Computed values

formula; case; theory; remark; result
α-SnO; Mg interstitial defect (Mg_i); hybrid DFT (HSE06); "a lower state may be missing; a further charge may be stable; a charge may not be stable; this method missed its lab check"; highest stable charge q 2 e
a-Si3N4 with 4.3 NH2/nm² and 4.3 NH/nm²; "tetrakis(dimethylamido)hafnium adsorbed on a full inhibitor layer of 1,2,4-triazole (bound by triazole + NH2* → C2H2N3* + NH3; 3.4 per nm²), less one molecule per cell,, slab cell with a surface area of 1.16 nm²"; r²SCAN+rVV10; "one patch of a glass that a learned potential made; the slab has a lower form"; "shortest distance from the molecule's Hf to an inhibitor's N 2.46 Å; Hf height of the precursor above the pristine layer's top heavy atom 0.6 Å; net molecular charge in the adsorbed state (Bader partitioning) -0.03 e"